| Formula | Symmetry | System | Method | Remark | Result |
|---|---|---|---|---|---|
| 4H-carborundum | P63mc, no. 186 | C-site Fe, 4H polytype, quasi-cubic (k) C site, charge state +1, 1 unpaired electron, Fe relaxed off-site into an interstitial-beside-vacancy configuration, no free-carrier scattering, direction-averaged | r²SCAN + T-matrix and Boltzmann transport | this method missed its lab check on dopants that give free carriers; the defect's scattering is probably a little low; leaves out scattering by the defect's spin or reorientation; may not be converged in the phonon mesh; rough, as it's largely extrapolated to long waves | κ_L at 300 K with 1 × 10²¹ defects/cm³ 57.2 W/mK |
| Al8SbAs7 | F-43m, no. 216 | As-site C, ordered alloy, 24g site, 4 Al nearest neighbours at a mean 2.47 Å, elemental reservoirs | r²SCAN with HSE06 band edges | not checked against measurements | defect formation enthalpy with the Fermi energy at midgap 2.12 eV; stable charge state q at midgap E_F -1 e |
| monoclinic gallia | - | complex formed by O-site F and Ga-site Ti, charge +1, spin 1/2, on the O site with 3 Ga at a mean 1.91 Å and the Ga site with 6 O at a mean 2.00 Å, about C1 symmetry, nucleus: Ga with 4 O at 1.83 to 1.86 Å, 3.34 Å from the atom with the most spin | DD-PBE0 on HSE06 geometries | rough, as it's sensitive to the k-mesh; the isotropic part lacks core polarization | ⁶⁹Ga isotropic hyperfine coupling 36.4 MHz; ⁶⁹Ga anisotropic hyperfine parameter b (A∥ = a + 2b) 1.40 MHz |
| beta-PbF2 (111) | - | ligand transfer F* + Si(CH3)4 → CH3* + SiF(CH3)3, which hands CH3 to a top Pb atom (originally bonded to 7 F), 1.35 nm² surface cell | RPBE//r²SCAN+rVV10 | r2SCAN+rVV10 missed its lab check on barriers; a lower path may exist; a surface atom is also pulled from its site; may include a rearrangement of the surface | reverse barrier from the adsorbed products 1.52 eV |
| shorted capacitor of wurtzite Al0.67Sc0.33N (0001) on Mo(110) and under Ti-ended TiN(111) | - | 8 cation planes thick, ordered alloy with zigzag chains of the rarer cation, bcc Mo and rock-salt TiN strained to fit the film, abrupt single-domain model, polarized toward the top interface | r²SCAN+rVV10 | not checked against measurements | bulk ⟨Δz⟩ (mean out-of-plane polar cation–anion offset) 0.50 Å |
| tetragonal-phase (P4mm) PbTiO3(001) with RuO2-terminated SrRuO3(001) top and bottom contacts shorted together | - | 17 cation monolayers, PbO terminal planes, cubic perovskite SrRuO3 electrodes strained in-plane to the film, atomically sharp single-domain model, top-interface terminal cations all replaced by Ca, polarization directed away from the top interface | r²SCAN+rVV10 | not checked against measurements | out-of-plane strain ε_33 at the film's midplane (reference: bulk at the same in-plane lattice) -3.0 %; bulk ⟨Δz⟩ (mean out-of-plane polar cation–anion offset) 0.41 Å |
| bare tetragonal SrTiO3(001), SrO-ended | - | ordered monolayer of the thiol C8H18S (R-SH → RS* + H*, R = octyl, H* on a surface anion) | rev-vdW-DF2 | this kind of calculation missed its lab check; at one density or more, protons moved, so the layer isn't quite the equation's product | packing density with the lower energy per molecule (3.3 vs. 4.95) 3.30 molecules/nm² |
| O vacancy with added NH near the a-HfO2/a-SiO2 interface | - | 1.2 Å from interface 1 on the amorphous HfO2 side | TASK | one site in one model; a metastable level in HSE06; the passivant doesn't stay bonded at the defect; includes a wider rearrangement of the stack; the same calculation in HSE06 missed its lab check | Fermi level above the amorphous HfO2 VBM at which charge states +3 and +2 have equal formation energy 1.60 eV |
| a single W adatom at an A step (with a square microfacet) of Re(0001) | - | - | RPBE | the same calculation in r2SCAN+rVV10 missed its lab check on metal adatoms | adsorption energy at the base of the step, with respect to an isolated atom (negative means binding) -7.255 eV |
| (101) face of α-cristobalite (SiO2) bearing 4.9 single silanols (≡Si–OH) per square nanometre | - | reaction O-SiH2(NEt2)* + OH → O-SiH2(NEtCHMe)* + H2O (hydrogen abstraction by a radical; following O-H* + SiH2(NEt2)2 → O-SiH2(NEt2)* + HNEt2; the grafted Si is bonded to one O of the surface), 1.63 nm² supercell | r²SCAN+rVV10 | - | difference in surface-normal dipole per cell, reacted surface without any gaseous product minus the step's starting surface (positive towards the vacuum) -0.12 e Å |
| reaction (Cp)* → CHCHCHCHCH* on Co/Si-terminated CoSi2(110) | - | - | RPBE//rev-vdW-DF2 | not checked against measurements | reaction energy at infinite separation of the adsorbed species -0.03 eV |
| ZrO2(001) (monoclinic, hydroxylated, bridging OH at 7.5 nm⁻²) | - | C atom (in C2H3O2; bonded to 3 H and C) of reacted acetic acid (split into C2H3O2 (on Zr) and H (on O)), θ = 0.93 nm⁻² | r²SCAN+rVV10 | other products may be lower | d(C–H) 1.09 Å; r(C-C) 1.50 Å; height relative to the topmost heavy atom of the surface before adsorption 2.7 Å |
| AlN (aluminium nitride) | - | Al-site Os, charge -2, spin 3/2, about C3v symmetry, nucleus: Al with 4 N at 1.82 to 1.93 Å, 2.84 Å from the atom with the most spin, mean of 3 alike | hybrid DFT (HSE06) | the isotropic part lacks core polarization | smallest-magnitude principal component of A(²⁷Al) 2.49 MHz; aluminum-27 A-tensor principal value ranked second by magnitude 3.45 MHz; largest-magnitude principal value of the ²⁷Al hyperfine tensor 4.93 MHz |
| wurtzite GaN | P63mc | Mo on Ga's site, charge +1, spin 1, about C3v symmetry, nucleus: N with 4 Ga at 1.94 to 1.95 Å, 4.98 Å from the atom with the most spin, mean of 3 alike | hybrid DFT (HSE06) | - | isotropic part of the nitrogen-14 hyperfine tensor 0.65 MHz; axial part b of the ¹⁴N hyperfine interaction (A∥ = a_iso + 2b) 0.11 MHz; C_Q(¹⁴N) 0.17 MHz; electric field gradient asymmetry parameter 0.18; spin-up minus spin-down electron count in the atom's Voronoi cell 0.003 electrons; p-projected spin magnetization within the atom's PAW sphere 0.002 electrons |
| reaction Ti(N(CH3)2)2Cl2* + H* → Ti(N(CH3)2)2Cl* + HCl* on Al-terminated γ-TiAl(110) precovered with 6.6 H per nm² | - | surface cell area 1.37 nm² | harmonic transition-state theory on rev-vdW-DF2 | this method missed its lab check on clean surfaces' barriers; the layer rearranges into a lower form than its reference; the layer has a lower arrangement that the search missed; only an estimate, as no saddle converged; may be too fast, as any rise to the separated fragments isn't counted | log10 of the forward rate constant in s⁻¹ at 200 °C, per site at unit coverages -7.8; log10 of the forward rate constant in s⁻¹ at 300 °C, per site at unit coverages -4.1; log10 of the forward rate constant in s⁻¹ at 400 °C, per site at unit coverages -1.4 |
| vapor-phase ligand metathesis of Mo(CH2CHCH2)4 with AlCl3 giving Mo(CH2CHCH2)3Cl and Al(CH2CHCH2)Cl2 | - | - | r²SCAN-D4 on a saddle from the learned potential OrbMol-v2 | not checked against measurements; DFT didn't confirm this saddle | transition-state energy without ZPE or thermal corrections vs. the free reactants (singlet route, step 1 of 2) -25.2 kJ mol⁻¹ |
| AuAl2 (gold dialuminide) | Fm-3m, no. 225 | V_Au–S complex, S coordinated by 8 Al, vacancy formation energy included, S from H2S releasing H2, removed Au referenced to elemental Au | r²SCAN+rVV10 on rescaled r²SCAN geometries | not checked against measurements | solution energy without ZPE correction 1.36 eV; ZPE-corrected solution energy (ZPE from r2SCAN) 1.24 eV |
| initially bare GaAs(110), after adsorbing 5.9 Br per nm² | - | removal of one surface atom as GaBr3(g), 1.35 nm² cell | r²SCAN+rVV10 | not checked against measurements; a rebuilt layer, which a real surface needn't reach; an upper bound | energy of removal at the most favourable site found, using surface ligands where any are needed 3.90 eV |
| NbAl3 | I4/mmm | Pd migration by the vacancy mechanism, on Al's site, paired with a vacancy of Al | optB86b-vdW on r²SCAN geometries | not checked against measurements | solute–vacancy binding enthalpy at 0 K (positive when the pair is bound) -0.23 eV |
| one additional Cl atom incorporated in an amorphous Ir45Ta55 matrix | - | single periodic cell, energetically preferred site, surrounded by Ta at 2.41, 2.43, 2.44, 2.55, 2.67 Å | DFT (r2SCAN) | a most stable site has a host atom moved to another place, and a lower one may have been missed; a learned potential made the glass | partial charge on chlorine from Bader analysis -0.87 e; approximate partial molar volume of chlorine (per atom) 18.8 Å^3; Δr_max over all host atoms (found for Ir) 2.44 Å |
| amorphous Ga-Zn mixed oxide with a molar Ga-to-Zn ratio of 1:5 | - | O atom (neighbours Ga at 1.80 Å (which has 4 O), Zn at 1.89 Å (4 O), Zn at 1.90 Å (4 O)), defect-free quenched configuration #3 | HSE06 ΔSCF on r²SCAN geometries | not checked against measurements; a learned potential made the glass | core-electron binding energy shift ΔCEBE of O 1s from the O mean in the defect-free film -0.17 eV |
| an extra La atom in amorphous Ti38B25N37 | - | relaxed from the largest voids, mean over sites | PBEsol on r²SCAN geometries | the same calculation in r2SCAN missed its lab check; a learned potential made the glass; other atoms move most in some hops; single hops understate the barrier to diffusion | activation energy of the lowest-barrier elementary jump 2.02 eV; solution energy at the saddle point of the lowest-barrier hop, relative to bulk La 1.54 eV |
| amorphous In-Zn oxide (In:Zn = 1:1) | - | Zn atom (bonded to 4 O; 3.95 Å from the defect) at interstitial H (charge -1; as a hydroxyl; nearest metals In at 2.2 Å, Zn at 2.3 Å, Zn at 2.3 Å, Zn at 2.5 Å and Zn at 2.8 Å) | HSE06 on r²SCAN geometries | such values missed their lab check; a learned potential made the glass; it may ionize in a larger cell; metals trap two of the electrons, and in HSE06 such forms are almost never as stable as charge +1 | ⁶⁷Zn quadrupole coupling C_Q (eQV_zz/h) 33.1 MHz |
| amorphous In-Ga-Zn oxide (In:Ga:Zn = 1:2:1) | - | O atom (bonded to 1 In, 1 Ga and 1 Zn; 3.59 Å from the defect) at an O vacancy (charge +2; the missing O was bonded to 1 In, 1 Ga and 1 Zn; nearest metals In at 2.1 Å, Zn at 2.3 Å, Ga at 2.6 Å, Ga at 3.7 Å and Ga at 3.9 Å) | DFT (r2SCAN) | not checked against measurements; a learned potential made the glass; without the cell's charged background, about 0.2 eV higher per unit of positive charge; with the core hole its sign may differ | initial-state O 1s binding energy relative to the average for oxygen in the defect-free film -0.20 eV; initial-state ΔBE(O 1s) vs. the same atom without the defect 0.12 eV |